Simulation summary

Crystal	Symmetry	Case	Method	Remark	Result
tetragonal CoNiO2	P4/mmm	-	GGA-PBEsol	not the ground state; doubtful	density of states within about 0.2 eV of the Fermi level 1.542 states/eV per atom
monoclinic Ge4S2SeTe	C2/m	-	MACE-MPA-0 (machine-learned potential)	-	formation energy -0.16 eV/atom
tetragonal Al3PAs2	I-4m2	-	GGA-PBEsol	-	calculated band gap 1.33 eV
rhombohedral Ru3Nb2N5	R-3m	lattice parameters set to Ti3Nb2N5 values	r²SCAN	-	net magnetic moment 0.18 μB/atom